Relaxed structures from a DFT study of Al(CH3)2 adsorbed on Al/Co-terminated CoAl(110) precovered with 14.3 Al per nm²

They can include metastable forms and reference structures, such as a clean host or a free molecule. Learned potentials proposed many of the starting structures, and made any amorphous part.

A slab (Al46C2Co32H6), relaxed in rev-vdW-DF2 with the first 32 atoms held:
86
Lattice="9.8332 0 0 -3.2777 9.2708 0 0 0 25" pbc="T T F"
Al 0 0 6
Co 2.458 0 6
Al 4.917 0 6
Co 7.375 0 6
Co -0.819 2.318 6
Al 1.639 2.318 6
Co 4.097 2.318 6
Al 6.555 2.318 6
Al -1.639 4.635 6
Co 0.819 4.635 6
Al 3.278 4.635 6
Co 5.736 4.635 6
Co -2.458 6.953 6
Al 0 6.953 6
Co 2.458 6.953 6
Al 4.917 6.953 6
Co 0.819 1.159 8.007
Al 3.278 1.159 8.007
Co 5.736 1.159 8.007
Al 8.194 1.159 8.007
Al 0 3.477 8.007
Co 2.458 3.477 8.007
Al 4.917 3.477 8.007
Co 7.375 3.477 8.007
Co -0.819 5.794 8.007
Al 1.639 5.794 8.007
Co 4.097 5.794 8.007
Al 6.555 5.794 8.007
Al -1.639 8.112 8.007
Co 0.819 8.112 8.007
Al 3.278 8.112 8.007
Co 5.736 8.112 8.007
Al 0.009 0.006 10.026
Co -0.815 2.31 10.011
Al 1.632 2.307 10.016
Co 4.099 2.317 9.991
Al 6.561 2.319 9.999
Co 0.812 4.642 10.005
Al 3.278 4.647 9.993
Co 5.737 4.636 9.992
Al 8.191 4.63 10.006
Co -2.455 6.949 10.005
Al 0.002 6.96 10.04
Co 2.444 6.963 10.033
Al 4.914 6.954 10
Co -0.81 9.265 10.036
Al 1.634 9.262 10.035
Co 4.099 9.27 10.008
Al 3.32 1.22 12.014
Co 5.77 1.178 11.995
Al 8.214 1.153 12.046
Al 0.001 3.465 12.024
Co 2.45 3.511 11.957
Al 4.914 3.485 12.01
Co 7.364 3.472 12.016
Co -0.851 5.763 12.035
Al 1.607 5.79 12.048
Co 4.096 5.807 12.003
Al 6.542 5.783 12.031
Al -1.672 8.069 12.019
Al 3.28 8.136 12.048
Co 5.726 8.098 12.005
Co 0.867 1.137 12.133
Co 0.789 8.129 12.233
Al 6.569 2.298 14.016
Al 1.666 2.565 14.042
Al -1.616 4.569 14.029
Al 3.254 4.596 13.97
Al 4.946 6.994 14.029
Al 5.091 0.185 14.08
Al -0.197 6.755 14.096
Al 6.394 9.155 14.074
Al 2.432 0.083 14.361
Al 2.399 6.964 14.583
Al -0.765 2.24 14.923
Al 5.739 4.668 14.858
Al 4.046 2.37 15.473
Al 0.643 8.121 16.17
C 4.039 2.438 17.456
H 3.921 3.481 17.788
H 3.201 1.859 17.874
H 4.975 2.047 17.884
C 0.564 8.107 18.134
H 0.658 7.074 18.502
H -0.394 8.513 18.491
H 1.376 8.707 18.571

A slab (Al46C2Co32H6), relaxed in rev-vdW-DF2 with the first 32 atoms held:
86
Lattice="9.8332 0 0 -3.2777 9.2708 0 0 0 25" pbc="T T F"
Al 0 0 6
Co 2.458 0 6
Al 4.917 0 6
Co 7.375 0 6
Co -0.819 2.318 6
Al 1.639 2.318 6
Co 4.097 2.318 6
Al 6.555 2.318 6
Al -1.639 4.635 6
Co 0.819 4.635 6
Al 3.278 4.635 6
Co 5.736 4.635 6
Co -2.458 6.953 6
Al 0 6.953 6
Co 2.458 6.953 6
Al 4.917 6.953 6
Co 0.819 1.159 8.007
Al 3.278 1.159 8.007
Co 5.736 1.159 8.007
Al 8.194 1.159 8.007
Al 0 3.477 8.007
Co 2.458 3.477 8.007
Al 4.917 3.477 8.007
Co 7.375 3.477 8.007
Co -0.819 5.794 8.007
Al 1.639 5.794 8.007
Co 4.097 5.794 8.007
Al 6.555 5.794 8.007
Al -1.639 8.112 8.007
Co 0.819 8.112 8.007
Al 3.278 8.112 8.007
Co 5.736 8.112 8.007
Al 0.003 0.003 10.023
Co 2.458 0 10.015
Co -0.819 2.317 10.015
Al 1.632 2.308 10.008
Co 4.102 2.314 9.994
Al 6.563 2.322 10.016
Co 0.815 4.639 9.994
Al 3.285 4.646 10.008
Co 5.735 4.636 10.015
Al 8.187 4.631 10.016
Al 4.914 6.95 10.023
Al 0.002 6.962 10.017
Co 2.459 6.953 10.015
Co 7.371 6.956 10.005
Al 1.637 9.262 10.017
Co 4.101 9.268 10.005
Co 5.757 1.146 12.005
Al 8.199 1.149 12.031
Al 3.297 1.171 12.023
Al 0.005 3.497 12.022
Co 2.458 3.477 11.953
Al 4.912 3.456 12.022
Co -0.84 5.808 12.005
Al 1.62 5.782 12.023
Al 6.551 5.804 12.031
Al -1.65 8.112 12.03
Al 3.288 8.112 12.03
Co 5.736 8.112 12.046
Co 0.825 1.165 12.096
Co 7.375 3.477 12.089
Co 4.092 5.788 12.096
Co 0.819 8.112 12.095
Al 5.014 0.069 14.04
Al 6.526 2.212 14.038
Al 1.715 2.428 14.001
Al 3.201 4.525 14.001
Al -1.61 4.741 14.038
Al -0.097 6.884 14.04
Al 4.974 7.033 14.081
Al 6.499 9.191 14.081
Al 2.461 0.016 14.777
Al -0.804 2.321 14.791
Al 5.72 4.632 14.791
Al 2.456 6.937 14.777
Al 4.135 2.288 15.505
Al 0.78 4.665 15.505
C 4.071 2.335 17.485
C 0.842 4.618 17.485
H 3.19 1.797 17.867
H 4.97 1.863 17.91
H 4.018 3.37 17.856
H 0.916 3.584 17.856
H -0.066 5.072 17.909
H 1.712 5.173 17.869

A slab (Al46C2Co32H6), relaxed in rev-vdW-DF2 with the first 32 atoms held:
86
Lattice="9.8332 0 0 -3.2777 9.2708 0 0 0 25" pbc="T T F"
Al 0 0 6
Co 2.458 0 6
Al 4.917 0 6
Co 7.375 0 6
Co -0.819 2.318 6
Al 1.639 2.318 6
Co 4.097 2.318 6
Al 6.555 2.318 6
Al -1.639 4.635 6
Co 0.819 4.635 6
Al 3.278 4.635 6
Co 5.736 4.635 6
Co -2.458 6.953 6
Al 0 6.953 6
Co 2.458 6.953 6
Al 4.917 6.953 6
Co 0.819 1.159 8.007
Al 3.278 1.159 8.007
Co 5.736 1.159 8.007
Al 8.194 1.159 8.007
Al 0 3.477 8.007
Co 2.458 3.477 8.007
Al 4.917 3.477 8.007
Co 7.375 3.477 8.007
Co -0.819 5.794 8.007
Al 1.639 5.794 8.007
Co 4.097 5.794 8.007
Al 6.555 5.794 8.007
Al -1.639 8.112 8.007
Co 0.819 8.112 8.007
Al 3.278 8.112 8.007
Co 5.736 8.112 8.007
Al 0.004 0 10.014
Co -0.82 2.317 10.01
Al 1.635 2.313 10.012
Co 4.097 2.318 10.009
Al 6.557 2.321 10.022
Co 0.816 4.638 9.996
Al 3.28 4.64 10.012
Co 5.737 4.636 10.014
Al 8.187 4.631 10.015
Al 4.918 6.949 10.013
Co -2.457 6.952 10.004
Al 0.002 6.962 10.015
Co 2.458 6.954 10.009
Co -0.82 9.27 10.014
Al 1.636 9.268 10.022
Co 4.099 9.27 10.003
Al 3.283 1.169 12.028
Co 5.747 1.151 12.034
Al 8.205 1.157 12.016
Al -0.012 3.488 12.013
Co 2.447 3.485 12.005
Al 4.91 3.469 12.028
Co -0.822 5.795 12.01
Al 1.624 5.802 12.014
Al 6.569 5.815 12.039
Al -1.654 8.092 12.038
Al 3.283 8.103 12.016
Co 5.731 8.115 12.03
Co 0.83 1.144 12.058
Co 7.358 3.487 12.082
Co 4.114 5.79 12.056
Co 0.804 8.125 12.083
Al 6.655 2.159 14.041
Al 1.538 2.477 14.008
Al -1.541 4.686 14.036
Al 3.097 4.679 14.008
Al -0.019 6.844 14.035
Al 1.824 9.232 14.042
Al 4.919 7.051 14.057
Al 6.464 9.232 14.058
Al 2.469 0.029 14.612
Al 5.714 4.617 14.617
Al 4.094 2.321 14.753
Al -0.81 2.331 15.045
Al 2.443 6.94 15.046
Al -0.711 5.719 16.442
H 7.011 7.215 16.847
H 1.408 4.216 16.927
C 0.649 4.753 17.514
C -2.084 6.694 17.476
H 7.204 5.996 18.134
H -1.605 7.444 18.129
H 0.149 4.021 18.174
H 1.172 5.464 18.177

A slab (Al46C2Co32H6), relaxed in rev-vdW-DF2 with the first 32 atoms held:
86
Lattice="9.8332 0 0 -3.2777 9.2708 0 0 0 25" pbc="T T F"
Al 0 0 6
Co 2.458 0 6
Al 4.917 0 6
Co 7.375 0 6
Co -0.819 2.318 6
Al 1.639 2.318 6
Co 4.097 2.318 6
Al 6.555 2.318 6
Al -1.639 4.635 6
Co 0.819 4.635 6
Al 3.278 4.635 6
Co 5.736 4.635 6
Co -2.458 6.953 6
Al 0 6.953 6
Co 2.458 6.953 6
Al 4.917 6.953 6
Co 0.819 1.159 8.007
Al 3.278 1.159 8.007
Co 5.736 1.159 8.007
Al 8.194 1.159 8.007
Al 0 3.477 8.007
Co 2.458 3.477 8.007
Al 4.917 3.477 8.007
Co 7.375 3.477 8.007
Co -0.819 5.794 8.007
Al 1.639 5.794 8.007
Co 4.097 5.794 8.007
Al 6.555 5.794 8.007
Al -1.639 8.112 8.007
Co 0.819 8.112 8.007
Al 3.278 8.112 8.007
Co 5.736 8.112 8.007
Al 0.01 -0.001 10.024
Al 4.92 0 10.021
Al 1.639 2.308 10.02
Co 4.095 2.315 10.006
Al 6.55 2.326 10.021
Co 9.011 2.316 9.997
Co 0.816 4.638 9.995
Al 3.275 4.636 10.017
Co 5.731 4.643 10.005
Al 8.182 4.64 10.019
Co -2.456 6.958 10.014
Al -0.001 6.953 10.02
Co 2.462 6.952 10.005
Al 4.919 6.954 10.021
Co -0.817 9.264 10.01
Co 4.1 9.27 10.002
Al 3.268 1.152 12.021
Al 8.199 1.176 11.976
Al -0.02 3.471 11.96
Co 2.447 3.474 12.034
Al 4.908 3.478 12.01
Al 1.627 5.801 12.024
Co 4.104 5.787 12.049
Al 6.569 5.819 12.044
Co 0.821 8.11 12.034
Al 3.288 8.106 12.026
Co 0.833 1.141 12.089
Co 5.735 1.165 12.057
Co 7.336 3.51 12.07
Co -0.818 5.789 12.056
Al -1.65 8.105 12.063
Co 5.731 8.121 12.054
Al 3.112 4.687 14.026
Al 1.771 9.212 14.029
Al 9.587 0.114 14.076
Al 6.843 2.086 14.087
Al 1.383 2.563 14.06
Al -1.386 4.509 14.075
Al -0.037 6.906 14.071
Al 4.942 7.02 14.069
Al 5.802 4.557 14.544
Al 4.094 2.319 14.578
Al 2.354 0.085 14.652
Al 2.456 6.951 15.037
Al -0.84 2.395 15.682
Al 0.287 0.316 16.836
H 4.647 8.27 17.323
H 2.638 1.488 17.355
H 6.07 7.228 17.567
C 2.064 0.62 17.709
C 5.676 8.247 17.712
H -0.557 9.006 17.695
H 1.811 0.808 18.769
H 5.639 8.442 18.797

A slab (Al46C2Co32H6), relaxed in rev-vdW-DF2 with the first 32 atoms held:
86
Lattice="9.8332 0 0 -3.2777 9.2708 0 0 0 25" pbc="T T F"
Al 0 0 6
Co 2.458 0 6
Al 4.917 0 6
Co 7.375 0 6
Co -0.819 2.318 6
Al 1.639 2.318 6
Co 4.097 2.318 6
Al 6.555 2.318 6
Al -1.639 4.635 6
Co 0.819 4.635 6
Al 3.278 4.635 6
Co 5.736 4.635 6
Co -2.458 6.953 6
Al 0 6.953 6
Co 2.458 6.953 6
Al 4.917 6.953 6
Co 0.819 1.159 8.007
Al 3.278 1.159 8.007
Co 5.736 1.159 8.007
Al 8.194 1.159 8.007
Al 0 3.477 8.007
Co 2.458 3.477 8.007
Al 4.917 3.477 8.007
Co 7.375 3.477 8.007
Co -0.819 5.794 8.007
Al 1.639 5.794 8.007
Co 4.097 5.794 8.007
Al 6.555 5.794 8.007
Al -1.639 8.112 8.007
Co 0.819 8.112 8.007
Al 3.278 8.112 8.007
Co 5.736 8.112 8.007
Al 0.007 0.005 10.015
Co 2.457 -0.001 10.014
Co -0.819 2.318 10.009
Al 1.637 2.315 10.022
Co 4.098 2.318 10.009
Al 6.559 2.322 10.012
Co 0.817 4.637 10.003
Al 3.28 4.638 10.022
Co 5.736 4.637 10.014
Al 8.19 4.636 10.013
Al 4.914 6.945 10.015
Al -0.002 6.957 10.014
Co 2.458 6.952 10.01
Co 7.373 6.954 10.004
Al 1.636 9.266 10.012
Co 4.101 9.268 9.996
Al 8.206 1.147 12.014
Al 3.285 1.167 12.028
Co 5.747 1.151 12.005
Al -0.011 3.479 12.016
Co 2.447 3.485 12.034
Al 4.912 3.468 12.028
Co -0.815 5.791 12.03
Al 1.633 5.804 12.016
Al 6.57 5.815 12.039
Al -1.653 8.091 12.038
Al 3.292 8.105 12.014
Co 5.738 8.111 12.01
Co 0.836 1.149 12.082
Co 7.364 3.492 12.056
Co 4.112 5.782 12.082
Co 0.801 8.117 12.057
Al 6.656 2.163 14.007
Al 1.539 2.479 14.042
Al 3.094 4.676 14.042
Al 4.933 7.063 14.037
Al 1.821 9.229 14.007
Al 6.458 9.218 14.035
Al -1.547 4.671 14.058
Al -0.006 6.854 14.058
Al 2.481 0.02 14.613
Al 5.725 4.609 14.616
Al 4.1 2.316 14.753
Al 9.005 2.299 15.046
Al 2.47 6.967 15.045
Al 5.607 8.209 16.441
H 6.756 0.432 16.912
H -2.112 6.722 16.858
C 6.985 7.248 17.483
C 4.236 9.169 17.504
H 6.51 6.506 18.147
H -2.301 7.955 18.13
H 8.004 0.631 18.168
H 3.71 8.455 18.163
